Calculated properties

We ran PBEsol on aluminum phosphate [I-4] (uniaxial strain ε = +2.4% along [110]) and found that its lowest optical phonon frequency at Γ (imaginary shown as negative) is 102.6 cm-1.
We ran PBE on PdCo6 [C2/m] (biaxial ε∥ = -1%, (100) plane) and found that its density of electronic states g(E) within roughly 0.2 eV on either side of the Fermi level is 1.032 states/eV per atom, its electron spin polarization in an energy window around EF is -72.17 % and its largest local magnetic moment (spin contribution) is 1.760 μB.
We ran PBE on NbZrHf4N6 [P3m1] and found that its ΔHf is -1.64 eV per atom.
When Fe2SrB2O7 [R32] is calculated with r2SCAN, the total magnetic moment per atom is 0.00 μ_B/atom.